Q: What does HSE06 give for Fe incorporated on the Ga sublattice ($\mathrm{Fe_{Ga}}$) in β-Ga$_2$O$_3$ (C2/m, No. 12)?
A: The net spin moment (charge 0) is 5 μB and the net spin moment (charge -1) is 4 μB.

Task: estimate the r2SCAN result for orthorhombic Eu$_2$Ge (100) (Pnma, No. 62) (Eu-terminated, with Eu and 2 Ge beneath).
Answer: moment within spheres of topmost atoms (Eu) 6.98 μB

Q: What does HSE06 give for an O vacancy ($\mathrm{V_{O}}$) in cubic Sc$_3$Ga$_5$O$_{12}$ (Ia$\bar{3}$d, No. 230) (remark: further charges may be stable)?
A: The transition level above valence band (+2/0) is 2.99 eV and the transition level below conduction band (+2/0) is 2.46 eV.

Task: estimate the HSE06 result for Cl incorporated on the Te sublattice ($\mathrm{Cl_{Te}}$) in CdTe (remark: shallow levels aren't counted).
Answer: only stable charge 1 e

Task: estimate the r2SCAN result for hexagonal Mg$_4$RhIrGe$_2$ (10$\bar{1}$0) (P$\bar{6}$m2, No. 187) (terminated by 2 Ge, with Mg$_2$Ir beneath).
Answer: work function 4.44 eV

Q: What does r2SCAN give for the (010) surface of LaRhO3 (Pnma) (ending in half a plane of Rh over O)?
A: The outer atoms move out from slab middle (Rh) is -0.27 Å.

Task: estimate the r2SCAN+U result for orthorhombic BaDy$_2$NiO$_5$ (100) (Immm, No. 71) (BaDy$_2$NiO$_5$-terminated, with BaDy$_2$NiO$_5$ beneath, from the bulk band edges) (remark: 4f levels left out).
Answer: electron affinity 1.29 eV

Q: What does r2SCAN with HSE06 band edges give for Li incorporated on the Hg sublattice ($\mathrm{Li_{Hg}}$) in orthorhombic HgBeSe$_2$ (Pna2$_1$, No. 33) (Δμ at the growth limit of lowest defect ΔH$_f$) (remark: further charges may be stable)?
A: The formation energy with Fermi level in mid gap is -0.11 eV.

Q: What does HSE06 give for the Mg–Be complex ($\mathrm{Mg_{Ga}}$–$\mathrm{Be_{Ga}}$) in GaN?
A: The binding energy (positive if they attract) (Fermi level at mid-gap) is -0.45 eV, the binding energy (positive if they attract) (Fermi level at the conduction band's bottom) is -0.45 eV and the binding energy (positive if they attract) (between neutral defects) is 0.25 eV.

Task: estimate the r2SCAN result for dilute B incorporated on the N sublattice ($\mathrm{B_{N}}$) in WC-type NbN (P$\bar{6}$m2, No. 187) (remark: with a chemical potential of -2.17 eV for the replaced atom).
Answer: heat of solution from its element 0.98 eV

Q: What does r2SCAN with HSE06 band edges give for a B vacancy ($\mathrm{V_{B}}$) in trigonal Ba$_2$(BO$_3$)Br (P$\bar{3}$m1, No. 164)?
A: The zero phonon line (electron capture at charge 0) is 2.66 eV, the relaxation energy (electron capture at charge 0) is 1.36 eV, the mean phonon energy (electron capture at charge 0) is 49 meV, the classical barrier to nonradiative capture (electron capture at charge 0) is 0.31 eV, the emission peak if radiative (electron capture at charge 0) is 1.30 eV and the emission width at 300 K (electron capture at charge 0) is 0.71 eV.

Task: estimate the r2SCAN result for monoclinic Zn$_2$GeAs$_3$ (13$\bar{1}$) (Cc, No. 9) (terminated by 3 As, with Zn$_2$Ge beneath).
Answer: work function 5.20 eV

Q: What does r2SCAN give for monoclinic YTa$_6$C$_3$S$_6$ (001) (C2/m, No. 12) (terminated by a half layer of Y, with 3 S beneath)?
A: The outer atoms move out from slab middle (Y) is -0.29 Å.

Q: What does r2SCAN give for orthorhombic CaNi$_2$Al$_8$ (010) (Pbam, No. 55) (Al-terminated, with CaAl beneath)?
A: The tensile surface stress averaged over directions is 1.5 N/m.

Task: estimate the r2SCAN result for cubic WFe$_4$Pt (110) (F$\bar{4}$3m, No. 216) (WFe$_2$Pt-terminated, with 2 Fe beneath and, on the other side, terminated by 2 Fe, with WFe$_2$Pt beneath).
Answer: mean surface energy 2.52 J/m² and mean tensile surface stress averaged over directions 2.4 N/m

Task: estimate the r2SCAN result for tetragonal Sc$_2$AuZn (001) (P4/mmm, No. 123) (terminated by 2 Sc, with AuZn beneath).
Answer: work function 3.49 eV